Q: What does r²SCAN+rVV10 give for PtMgS2 (C2/m, #12)?
A: The formation energy per atom is -0.9 eV atom⁻¹.

Q: What does HSE06 give for SnZn2Se4 (P-42m, #111)?
A: The formation energy per atom is -0.6 eV atom⁻¹.